Calculated properties

ScAg/ZnO(10-10) Schottky contact by r2SCAN => interfacial energy γ -4.01 J/m2
Mo2B/diamond(110) Schottky contact by r2SCAN => interfacial energy γ 4.52 J/m2
Ni/ZnO(0001) Schottky contact by r2SCAN => interfacial energy γ 1.72 J/m2
PtGe/AlGaN2(10-10) Schottky contact by r2SCAN => interfacial energy γ 1.75 J/m2
V3B2/GaSb(001) Schottky contact by r2SCAN => interfacial energy γ 1.89 J/m2
ZrGa2 on AlGaN2(000-1) by r2SCAN => interfacial energy γ 1.07 J/m2
MoP/SiGe(110) Schottky contact by r2SCAN => interfacial energy γ 1.34 J/m2
Zr2Si on AlN(10-10) by r2SCAN => interfacial energy γ 2.09 J/m2